First-principles data

Calculations on octafluorocyclobutane adsorbed on bare Al(111) (coverage 0.91 per nm², intact) with r2SCAN+rVV10 yield a work function change on adsorption of -0.08 eV. With rev-vdW-DF2, we obtain for Ti(HCl)(NH2)CpCl2 adsorbed on N/Ti-terminated TiN(100) (remark: some starts fell apart, so it may be short-lived) a work function change on adsorption (one adsorbate per 1.34 nm²) of 0.63 eV. With r2SCAN+rVV10, we obtain for the ClF3 adsorption complex on clean Ti(0001) (coverage 0.84 per nm², reacted: split into Cl (on Ti) and 3 × F (on Ti), 3 Cl-F bonds opened) (remark: the slab's magnetism is unchecked; the slab's magnetism is probably much exaggerated) a work function change on adsorption of -0.01 eV and a magnitude of the adsorbate's Hirshfeld spin moment of 0.23 μB.